{"compound": "YBeSi", "space_group": "No. 194", "method": "DFT-PBE", "density [g/cm³]": 4.00, "energy above competing phases [meV/atom]": -70, "cohesive energy [eV/atom]": 4.83, "states at Fermi level [per eV per atom]": 0.44}
{"compound": "CuPO2F2", "space_group": "No. 63", "method": "r2SCAN+rVV10", "density [g/cm³]": 3.24, "cohesive energy [eV/atom]": 4.58}
{"compound": "BaAu2Sc2O5", "space_group": "P4/mmm", "method": "DFT (r2SCAN)", "density [g/cm³]": 7.88, "energy above competing phases [meV/atom]": 106, "cohesive energy [eV/atom]": 5.62, "states at Fermi level [per eV per atom]": 0.03}
{"compound": "Co4As3P9", "space_group": "R3", "method": "DFT (r2SCAN)", "density [g/cm³]": 5.13, "energy above competing phases [meV/atom]": 22, "cohesive energy [eV/atom]": 4.06}
{"compound": "PbB2O3F2", "space_group": "No. 143", "method": "DFT (r2SCAN)", "density [g/cm³]": 6.09, "cohesive energy [eV/atom]": 5.73}
{"compound": "K2BaSnSe4", "space_group": "No. 121", "method": "DFT (r2SCAN)", "density [g/cm³]": 4.29, "energy above competing phases [meV/atom]": 17, "cohesive energy [eV/atom]": 3.53, "experiment": "K2BaSnSe4 (trigonal): density 4.142 g/cm³ (single crystal, 153 K, calculated from X-ray cell)"}
{"compound": "RhCuH3", "space_group": "P3m1", "method": "DFT (r2SCAN)", "density [g/cm³]": 7.94, "energy above competing phases [meV/atom]": 93, "cohesive energy [eV/atom]": 3.19, "states at Fermi level [per eV per atom]": 0.18}
{"compound": "KBa2SnS4Cl", "space_group": "I4/mcm", "method": "r2SCAN+rVV10", "density [g/cm³]": 3.81, "energy above competing phases [meV/atom]": 13, "cohesive energy [eV/atom]": 4.32, "experiment": "KBa2SnS4Cl (phase not stated): density 3.924 g/cm³ (calculated from X-ray cell)"}
{"compound": "PbTmBiS4", "space_group": "No. 62", "method": "r2SCAN+rVV10", "density [g/cm³]": 6.89, "energy above competing phases [meV/atom]": -2}
{"compound": "AgInTe2", "space_group": "No. 26", "method": "r2SCAN+rVV10", "density [g/cm³]": 5.94, "energy above competing phases [meV/atom]": 9, "cohesive energy [eV/atom]": 3.02, "experiment": "AgInTe2 (I-42d): cohesive energy 2.68 eV per atom (mass spectrometry); AgInTe2 (chalcopyrite, I-42d): density 6.08 g/cm³"}
{"compound": "TlYTe2", "space_group": "R-3m", "method": "r2SCAN+rVV10", "density [g/cm³]": 6.68, "energy above competing phases [meV/atom]": -53, "cohesive energy [eV/atom]": 4.17, "experiment": "density 6.49 g/cm³ (α-NaFeO2 type, X-ray density)"}
{"compound": "BaTeO3", "space_group": "No. 11", "method": "DFT (r2SCAN)", "density [g/cm³]": 5.54, "energy above competing phases [meV/atom]": -27, "cohesive energy [eV/atom]": 4.66}
{"compound": "MoSe", "space_group": "No. 176", "method": "r2SCAN+rVV10", "density [g/cm³]": 6.38, "energy above competing phases [meV/atom]": 94, "cohesive energy [eV/atom]": 4.82, "states at Fermi level [per eV per atom]": 0.54}
{"compound": "M-NdNbO4", "method": "DFT (r2SCAN)", "density [g/cm³]": 6.22, "energy above competing phases [meV/atom]": -95}
{"compound": "InAlSiO4", "space_group": "No. 173", "method": "r2SCAN+rVV10", "density [g/cm³]": 3.74, "energy above competing phases [meV/atom]": 105, "cohesive energy [eV/atom]": 5.88}
{"compound": "NbSCl", "space_group": "No. 160", "method": "r2SCAN+D4", "density [g/cm³]": 4.52, "energy above competing phases [meV/atom]": 62}
{"compound": "BiSBr", "space_group": "No. 59", "method": "r2SCAN+rVV10", "density [g/cm³]": 6.39, "cohesive energy [eV/atom]": 2.90, "experiment": "BiSBr (Pnma): density 6.83 g/cm³ (298 K, X-ray)"}
{"compound": "Ti4Nb11Cu", "space_group": "No. 215", "method": "DFT (r2SCAN)", "density [g/cm³]": 7.63, "energy above competing phases [meV/atom]": 58, "cohesive energy [eV/atom]": 5.78, "states at Fermi level [per eV per atom]": 1.21}
{"compound": "YPaOs2Ge4", "space_group": "No. 71", "method": "DFT (r2SCAN)", "density [g/cm³]": 10.89, "cohesive energy [eV/atom]": 5.81, "states at Fermi level [per eV per atom]": 0.514}
{"compound": "BaThN2", "space_group": "No. 194", "method": "DFT (r2SCAN)", "density [g/cm³]": 8.40, "energy above competing phases [meV/atom]": -100, "cohesive energy [eV/atom]": 5.81}
{"compound": "Cs6AgPb8", "space_group": "No. 148", "method": "r2SCAN+rVV10", "density [g/cm³]": 6.08, "energy above competing phases [meV/atom]": 64, "cohesive energy [eV/atom]": 2.46, "states at Fermi level [per eV per atom]": 0.65}
{"compound": "NaZnAs", "space_group": "P63/mmc", "method": "DFT (r2SCAN)", "density [g/cm³]": 4.17, "cohesive energy [eV/atom]": 2.35}
{"compound": "NaAgSe", "space_group": "No. 129", "method": "r2SCAN+rVV10", "density [g/cm³]": 5.47, "energy above competing phases [meV/atom]": -27, "cohesive energy [eV/atom]": 3.07}
{"compound": "GaAl4As5", "space_group": "Imm2", "method": "r2SCAN+rVV10", "density [g/cm³]": 4.04, "energy above competing phases [meV/atom]": 2, "cohesive energy [eV/atom]": 3.90}